1. MoMn2B4 in No. 71, neutral missing boron atom (v_B) (9-fold site), 35-atom cell, from the pure elements: r2SCAN+rVV10 (remark: doubtful: it includes the strain energy of another functional's geometry) formation energy 1.26 eV
2. La2YSb2 in No. 127, neutral missing antimony atom (v_Sb), 30-atom cell: r2SCAN+SOC density of states within about 0.4 eV of the Fermi level 0.949 states/eV per atom
3. HfZrPd2Ge4 in No. 99: r2SCAN theoretical band gap 0.00 eV
4. Ba8Pd3P in R-3m: r2SCAN density of states within about 0.4 eV of the Fermi level 0.748 states/eV per atom
5. Cd2SSe in I41/amd, (110) surface, 7.8 Å film: HSE06 (remark: doubtful: this k-mesh is coarse for a metal) ionization energy 5.58 eV
6. MnSn2 in No. 140: r2SCAN density of states within about 0.4 eV of the Fermi level 0.618 states/eV per atom, spin polarisation near the Fermi level -31.32 %, largest spin moment on one atom 3.413 μB; vs measured: ordered moment 2.36 μB (CuAl2 (C16) type, for Mn, 77 K, neutron diffraction)
7. Ni9Hf7Ti2 in Cm: r2SCAN formation energy -0.40 eV per atom
8. fluorite-type PtAl2 in Fm-3m, (311) surface, 7.1 Å film: r2SCAN+SOC work function 4.51 eV
9. In4Se3S, two-dimensional crystal: PBEsol (remark: doubtful) electron affinity 4.32 eV
10. WCl2Br2 in No. 71: LDA theoretical widest gap near the Fermi level 0.908 eV, theoretical gap between filled and empty levels 0.000 eV
11. Ir4Ni5(100) surface in No. 139, 7.8 Å film: r2SCAN work function 4.45 eV
12. FeCoSn4 in I422: HSE06 (remark: doubtful: it includes the strain energy of another functional's geometry) formation energy 0.11 eV per atom
13. UPO4Cl in Cmcm, (001) surface, 3.5 Å film: r2SCAN ionization energy 5.86 eV
14. Pd7ZnAs2Te2 in No. 139: HSE06 density of states within about 0.4 eV of the Fermi level 0.301 states/eV per atom
15. Sc4ZrCu5 in No. 123, neutral scandium antisite on the zirconium site (Sc_Zr), 40-atom cell: r2SCAN density of states within about 0.4 eV of the Fermi level 0.791 states/eV per atom
16. rock salt HfN in No. 225, silver substituting for hafnium (Ag_Hf), 1 in 27: r2SCAN lattice constant a 4.534 Å, mean distance from the doped site to its 6 nearest neighbours 2.399 Å, change in volume per atom 0.601 %